DFT results

crystal, system, theory, remark, result
a free-standing (010) film of 6 cation layers cut from polar orthorhombic (Pca21) ZrO2, "polar axis c, 2×1 cell, bare, doped with 1 Al for Zr and 1 interstitial H per 54 Å² cell, dopants in the second cation layer", LDA on r2SCAN+rVV10 geometries, not checked against measurements, Al solution energy with α-Al2O3 and H₂O as reactants and monoclinic ZrO₂ as product -0.464 eV per Al; doping-induced change in the vacuum level difference (dopant-side surface minus opposite surface) -0.15 eV
a free-standing (101) film of 6 cation layers cut from tetragonal (P42/nmc) HfO2, "indexed on a 3.6 × 3.6 × 5.2 Å cell, with 2 H2O taken up on each face, doped with 2 Al for Hf and 1 O vacancy per 45 Å² cell, dopants in the middle layers", r2SCAN+rVV10, not checked against measurements, solution energy relative to corundum and monoclinic HfO₂ 0.633 eV per Al